DFT results

## Fe2ScYCGe2 (space group Cm), Y(i)⁰, 28-atom host supercell, chemical potentials taken from the elemental phases
r2SCAN+rVV10 results
defect formation energy: 4.29 eV

## Ni3CuS8 (nickel copper sulfide) (space group R-3), V(S)⁰ (next to 1 Cu, 2 Ni and 1 S), 24-atom host supercell, chemical potentials taken from the elemental phases
mBEEF results
remark: doubtful: it includes the strain energy of another functional's geometry
defect formation energy: -0.95 eV

## Hf2TaMoSi2 (hafnium tantalum molybdenum silicide) (space group Pmn2_1), V(Si)⁰ (next to 5 Hf, 1 Mo and 3 Ta), 24-atom host supercell, chemical potentials taken from the elemental phases
DFT-HSE06 results
remark: doubtful: it includes the strain energy of another functional's geometry
defect formation energy: 4.57 eV

## Ta3W2Mo intermetallic (space group Pm), V(Ta)⁰ (next to 5 Ta and 3 W), 36-atom host supercell, chemical potentials taken from the elemental phases
r2SCAN+D3(BJ) results
defect formation energy: 3.97 eV